Calculated properties

Crystal  System  Method  Remark  Result
an O vacancy near the interface of orthorhombic HfO2(100) on amorphous SiO2  0.7 Å into the orthorhombic HfO2 from interface 1, at a site bonded to 2 Hf  HISS  one site in one model; a lower state of another sort isn't counted; the same calculation in HSE06 missed its lab check  (+2/+1) charge transition level above the VBM of orthorhombic HfO2 5.06 eV
missing oxygen atom near the interface of o-HfO2(100) on a-Al2O3  orthorhombic HfO2, 5.9 Å from interface 1, Hf CN = 3  HISS  one site in one model; the defect moves or rebonds away from this site; the same calculation in HSE06 missed its lab check  (+2/0) charge transition level above the VBM of orthorhombic HfO2 5.39 eV